According to HSE06+BSE, Li2AlGaSe4 (I-4) has a reflectance at 589 nm of 19.01 % and an index of refraction n for 589 nm light of 2.546.
According to r²SCAN+D3(BJ)-ATM, RuMo5Ge2 (P-4m2, No. 115) has an E_f of -0.09 eV per atom.